- (010)-oriented monoclinic FePd2Ni6 surface (space group C2/m), d_slab = 7.1 Å: DFT-HSE06 calculated bandgap 0.0 eV
- FeAlGe (space group P42/mmc), Ni substituting for Fe, 1 in 8: DFT-HSE06 electronic DOS in a window of about ±0.4 eV centered on the Fermi energy 0.341 states/eV per atom
- monoclinic Hf2NbWC4 (space group C2/m): DFT-PBEsol (remark: without LO-TO splitting) top zone-centre optical mode 699 1/cm
- Hf5Ga2C3 (space group C2/m), P substituting for C (site 2 of 2), 1 in 9: optPBE-vdW electronic DOS in a window of about ±0.4 eV centered on the Fermi energy 0.288 states/eV per atom
- hexagonal FePt2 (space group P-62m): DFT-PBEsol formation enthalpy -0.2 eV per atom
- Cs2TcBr6, (110)-oriented film, ~11 Å thick, indexed on the ordered crystal's axes, outermost Br replaced by I: DFT-PBEsol average nearest-neighbour interatomic distance 2.775 angstrom, z_max − z_min of the atomic positions 11.36 angstrom, distance from a substituent to the closest unsubstituted atom of the slab 2.663 angstrom
- tetragonal Ca4GeS5 (space group I4): PET-OMat-S (machine-learned potential) (remark: without LO-TO splitting) top zone-centre optical mode 247 1/cm
- (100)-oriented tetragonal MgAg2GeS4 surface (space group I-4), d_slab = 5.6 Å: PET-OMat-S (machine-learned potential) surface energy γ 0.3 J m-2
- CoSi (space group P21/c), (010) surface, 8.7 Å film: DFT-r2SCAN workfunction 4.6 eV [observed: CoSi (P213): work function 4.87 eV (polycrystal)]
- tetragonal Ag8PdZnAl2 (space group P4mm), middle pair: DFT-HSE06 (remark: doubtful: it includes the strain energy of another functional's geometry) defect pairing energy (negative when pairing is favourable) -0.195 eV
- Cs2TiBr5I (space group I4mm), (100) surface, 3.8 Å film: DFT (LDA) ionization energy 6.1 eV
- triclinic In4AsSb3 (space group P-1), substitutional sulfur impurity at the arsenic site (S(As)), 1-in-4 replacement: SevenNet-l3i5 (machine-learned potential) substitution energy E_sub -1.3 eV
- triclinic HgCoC4N4Se4 (space group P1), substitutional oxygen impurity at the nitrogen site (O(N)), 1-in-8 replacement: PBEsol+DMFT maximum dynamically screened moment of a d shell in the paramagnetic state 2.752 Bohr magnetons, max. d-shell μ_inst 2.818 Bohr magnetons
- trigonal Sr3CaAl8 (space group P3m1), substitutional gallium impurity at the aluminum site (Ga(Al)) (site 1 of 4), 1-in-24 replacement: DFT-PBEsol electronic DOS in a window of about ±0.4 eV centered on the Fermi energy 0.492 states/eV per atom
- (11-20)-oriented rhombohedral Ga5NP3As surface (space group R3m), d_slab = 3.8 Å: DFT-r2SCAN surface energy γ 0.5 J m-2
- Ca3SiO (space group Pnma): DFT-PBEsol formation enthalpy -1.5 eV per atom
- orthorhombic LaZn4 (space group Cmcm): DFT-PBEsol electronic DOS in a window of about ±0.4 eV centered on the Fermi energy 0.619 states/eV per atom
- Ag7Al3 (space group P-1): DFT-HSE06 (remark: doubtful) electronic DOS in a window of about ±0.2 eV centered on the Fermi energy 0.204 states/eV per atom
- Sc5Ru4Rh (space group P4/mmm): DFT-HSE06 calculated bandgap 0.0 eV
- orthorhombic AgAu2Sn (space group Cmc2_1): r2SCAN+SOC electronic DOS in a window of about ±0.4 eV centered on the Fermi energy 0.355 states/eV per atom
- rhombohedral La2PuB6C3 (space group R-3m): DFT-PBEsol (remark: not the ground state) formation enthalpy -0.4 eV per atom
- (0001)-oriented hexagonal Au2Bi3 surface (space group P6_3/mmc), d_slab = 13.3 Å: MACE-MPA-0 (machine-learned potential) surface energy γ 0.3 J m-2
- triclinic InGaAl10N10As2 (space group P1): DFT-r2SCAN average bond length from In to its 4 closest atoms 2.209 angstrom
- MnNi3 (space group I4/mmm): vdW-DF2 (remark: not the ground state) total magnetic moment per atom 1.0 μB per atom [observed: MnNi3 (Cu3Au(L1_2) type, ordered, Pm-3m): saturation moment per atom 1.1 μB (extrapolated to 0 K, highest reported value)]